First-principles data

With DD-r²SCAN + one-dimensional multiphonon theory with HSE06 coupling, we obtain for the vacancy–aluminum complex (V_O–Al_Hf) in baddeleyite-type hafnium oxide (at the O site with 4 Hf neighbors (average distance 2.20 Å), spin moment 1 μB in the 0 charge state and 0 μB in the -1 charge state, with the 0 charge state in a metastable structure) (remark: such values missed their lab check badly, and real capture can be far faster) a direct nonradiative multiphonon electron capture cross section at T = 300 K, initial charge state 0 of 8.8e-18 cm². With r²SCAN + one-dimensional multiphonon theory with HSE06 coupling, we obtain for Zr on Si's site next to interstitial H in α-quartz SiO2 (P3221) (net spin 0 μB at charge +1 and 1 μB at charge 0) (remark: one charge is never the lowest (negative U); from an extrapolated curve; near or past the s-wave limit, so it only shows fast capture; depends on where the coupling is taken; such values missed their lab check badly, and real capture can be far faster) a direct nonradiative multiphonon electron capture cross section at T = 300 K, initial charge state +1 of 1.4e-13 cm².